With LDA+U, we obtain for a neutral Pu vacancy in PuCl3 (P63/m) (24-atom cell) a total magnetic moment per cell of 22.01 Bohr magnetons and a largest on-site spin moment of 4.507 Bohr magnetons.

With r2SCAN+D3(BJ), we obtain for CdTa<sub>5</sub>Se<sub>12</sub> (Cm, monoclinic) (middle pair) a N(E) within ~0.4 eV of E<sub>F</sub> of 0.483 states/eV per atom.

With DFT-r2SCAN, we obtain for Ge on the As site in ordered InP<sub>0.5</sub>As<sub>0.25</sub>Sb<sub>0.25</sub> (I-4, tetragonal) (1/5 substitution) (remark: doubtful) a substitutional energy of 1.4 eV.

Calculations on Zn<sub>3</sub>Cu<sub>2</sub>PdHf<sub>3</sub> (P-62m, hexagonal) with DFT-PBEsol yield an E<sub>form</sub> of -0.3 eV per atom.

With r2SCAN+rVV10, we obtain for C on the N site (next to 3 Hf and 3 Nb) in NbTiHfN<sub>3</sub> (P3m1, trigonal) (1/27 substitution) (remark: doubtful: the result may have an error that comes from the set-up or the analysis) a N(E) within ~0.4 eV of E<sub>F</sub> of 0.358 states/eV per atom.

With OFR2, we obtain for ordered ZrIrCuAl<sub>0.5</sub>Ga<sub>0.5</sub> (P-4m2, tetragonal) a N(E) within ~0.4 eV of E<sub>F</sub> of 0.604 states/eV per atom.

With DFT-HSE06, we obtain for CoMgAs (Pnma, orthorhombic) a N(E) within ~0.4 eV of E<sub>F</sub> of 0.425 states/eV per atom.

With vdW-DF3-opt2, we obtain for a neutral interstitial Cu atom in YLa<sub>5</sub>Sb<sub>6</sub> (C2/m, monoclinic) (36-site supercell) a N(E) within ~0.4 eV of E<sub>F</sub> of 0.177 states/eV per atom.

Calculations on Lu<sub>2</sub>SrO<sub>4</sub> (Cmcm, orthorhombic) with DFT-HSE06 yield a calculated width of the largest electronic gap close to E<sub>F</sub> of 4.700 eV and a calculated energy gap between occupied and unoccupied states of 4.700 eV.

Calculations on Al on the Ge site in Sr<sub>3</sub>GeO<sub>5</sub> (P-43m, cubic) (1/4 substitution) with DFT-r2SCAN yield a calculated width of the largest electronic gap close to E<sub>F</sub> of 3.299 eV and a calculated energy gap between occupied and unoccupied states of 0.000 eV.

Calculations on Au on the Pt site in PtLuAs (P6<sub>3</sub>/mmc, hexagonal) (1/12 substitution) with DFT-PBEsol yield a N(E) within ~0.4 eV of E<sub>F</sub> of 0.265 states/eV per atom.

With vdW-DF, we obtain for CrSnInF<sub>6</sub> (P3, trigonal) an E<sub>form</sub> of -2.5 eV per atom.

Calculations on the (100) AlCsCl<sub>4</sub> surface (Pnma, orthorhombic) (film thickness 17.5 Å) with DFT-PBEsol yield a γ<sub>surf</sub> of 0.1 J m-2.

With r2SCAN+rVV10, we obtain for the (001) surface of Mg5Pd6Sn (P2/m) (19.9 Å film) an electron work function of 4.2 eV.

Calculations on the (11-20) surface of CuO2Br (R-3m) (4.7 Å film) with DFT (LDA) (remark: doubtful) yield an electron work function of 6.0 eV.

Calculations on a neutral vacant Nb site in PdNbGe (P-62m, hexagonal) (27-atom cell, μ<sub>i</sub> = μ<sub>i</sub>(pure element)) with SevenNet-l3i5 (machine-learned potential) yield an E<sub>form</sub> of 0.6 eV.